Crystal; Symmetry; Case; Functional; Long-lived local moment along one axis from paramagnetic DMFT on the frontier bands [μB]
strontium ruthenium oxide (SrRu2O6); P-31m; u: 2.3, j: 0.28, bands: r2scan, kelvin: 600; r2SCAN+DMFT on the frontier bands at 600 K with U = 2.3 eV and J = 0.28 eV, paramagnetic; 2.8